DFT results

Task: estimate the r2SCAN on r2SCAN+rVV10 geometries result for a free-standing (001) film of 6 cation layers cut from polar orthorhombic (Pca21) Hf0.5Zr0.5O2 (polar axis c, Hf and Zr in alternate planes, at +3% biaxial strain, with 1 × (OH⁻ added on the positive face and H⁺ added on the negative face) per 28 Å² cell) (remark: not checked against measurements).
Answer: total energy of the uncleaved crystal at matching strain relative to that of undeformed monoclinic bulk (space group P21/c) 121.7 meV per cation

Task: estimate the r2SCAN+rVV10 result for an unsupported (101) nanosheet comprising 8 cationic layers of orthorhombic Pca21-HfO2 (biaxially strained by -3%, bare surfaces, polar axis [001], surface polarity assigned as cut) (remark: not checked against measurements).
Answer: total energy of the uncleaved crystal at matching strain relative to that of undeformed monoclinic bulk (space group P21/c) 128.6 meV per cation